Simulation summary

Calculations on Co<sub>4</sub>Ni<sub>3</sub>Pt (Pmma, No. 51) with r²SCAN yield a site-projected magnetic moment of Pt of 0.38 μB.
With r2SCAN+rVV10, we obtain for C<sub>10</sub>H<sub>9</sub>ClCuN<sub>2</sub>O<sub>5</sub> (C2/m, No. 12) a site-projected magnetic moment of N of 0.05 μB and a site-projected magnetic moment of Cu of 0.67 μB.
With r²SCAN, we obtain for Y<sub>2</sub>Co<sub>2</sub>Ni<sub>15</sub> (R-3m, No. 166) a site-projected magnetic moment of Y of -0.12 μB and a site-projected magnetic moment of Co of 1.98 μB.
With r²SCAN, we obtain for Ba<sub>13</sub>Ca<sub>2</sub> (P-1, No. 2) a site-projected magnetic moment of Ca of -0.03 μB.